HfSSe (P3m1), -2.4% equibiaxial strain in (0001), other strain components zero by PET-OMat-S+D3(BJ) (machine-learned potential) -> energy relative to the unstrained cell 12.86 meV/atom, mean in-plane stress, positive in tension -3.911 GPa
B$_7$P$_2$As$_3$Sb$_2$ (R3m), ε$_{biax}$ = +1.2% in the (11$\bar{2}$0) plane by GFN1-xTB (tight binding) -> energy relative to the unstrained cell 4.268 meV/atom, mean in-plane stress, positive in tension 4.071 GPa
Li$_3$Sc$_3$Ag$_3$Al$_2$Ga (Imm2), ε$_{biax}$ = +0.5% in the (001) plane by r²SCAN -> energy relative to the unstrained cell 0.294 meV/atom, mean in-plane stress, positive in tension 0.557 GPa
Sc$_2$PbSnO$_6$ (R3), ε$_{biax}$ = +1% in the (0001) plane by SG4 -> energy relative to the unstrained cell 2.064 meV/atom, mean in-plane stress, positive in tension 2.882 GPa
fluorite-type PtSn$_2$ (Fm$\bar{3}$m), ε$_{biax}$ = -1.2% in the (110) plane by PET-OMAD-S (machine-learned potential) -> energy relative to the unstrained cell 1.692 meV/atom, mean in-plane stress, positive in tension -0.987 GPa
Ca4Po3Te (Pm-3m), +2.4% biaxial strain in the (001) plane by PET-MAD-S 1.6 (machine-learned potential) -> energy relative to the unstrained cell 10.40 meV/atom, mean in-plane stress, positive in tension 1.915 GPa
HfTiSi2S8 (I-4m2), -2.25% uniaxial strain along [100], other dimensions held by rev-vdW-DF2 -> energy relative to the unstrained cell 5.431 meV/atom, uniaxial stress, positive in tension -3.854 GPa
ZrP2O6F2 (P-3m1), +2% biaxial strain in the (0001) plane by rVV10 -> energy relative to the unstrained cell 6.060 meV/atom, mean in-plane stress, positive in tension 3.565 GPa
AlB2N3 (P3m1), +2% biaxial strain in the (11-20) plane, other dimensions held by PET-OMAD-S (machine-learned potential) -> energy relative to the unstrained cell 13.16 meV/atom, mean in-plane stress, positive in tension 13.65 GPa
ordered Cs$_{1.5}$Rb$_{0.5}$Te (P$\bar{4}$m2), ε$_{biax}$ = -1.5% in the (001) plane by vdW-DF3-opt1 -> energy relative to the unstrained cell 1.449 meV/atom, mean in-plane stress, positive in tension -0.283 GPa
MgZrTeO6 (P312), +3% biaxial strain in the (11-20) plane, other dimensions held by TM -> energy relative to the unstrained cell 14.98 meV/atom, mean in-plane stress, positive in tension 6.533 GPa
wurtzite CdSe, uniaxial strain ∥ [11$\bar{2}$0]: -1.5% by MACE-MPA-0 (machine-learned potential) -> energy relative to the unstrained cell 0.781 meV/atom, uniaxial stress, positive in tension -0.555 GPa